Computed values

* splitting of Co(PF2)(PF3)* into Co(PF2)* + PF3* on the mixed aluminum/cobalt-terminated CoAl(110) surface: r2SCAN+rVV10//rev-vdW-DF2 (remark: the same calculation in rev-vdW-DF2 missed its lab check; the saddle has no imaginary mode on a rigid slab; the energy of spin polarization is rev-vdW-DF2's; may be too high, as its change with spin is borrowed; an earlier saddle may be higher; the slab's lower magnetic state isn't used) energy barrier for the surface reaction from the adsorbed initial state 0.02 eV
* amorphous In-Ga-Zn oxide (In:Ga:Zn = 1:3:2), Zn atom (neighbours O at 1.99, 1.99, 1.99 and 2.01 Å; nearest metal Zn at 2.86 Å; 3.8 Å from the defect) at an O vacancy (charge +1; the missing O was bonded to 2 Ga and 1 Zn; nearest metals Ga at 1.6 Å, Ga at 1.9 Å, Zn at 2.1 Å, Zn at 3.8 Å and Ga at 3.8 Å): r2SCAN meta-GGA (remark: not checked against measurements; a learned potential made the glass; the isotropic part lacks core polarization; this form is never the stable one in HSE06) A_iso(⁶⁷Zn) 18.1 MHz, smallest-magnitude ⁶⁷Zn A-tensor principal component 16.6 MHz, principal ⁶⁷Zn HFCC (middle in magnitude) 17.1 MHz, largest-magnitude ⁶⁷Zn A-tensor principal component 20.6 MHz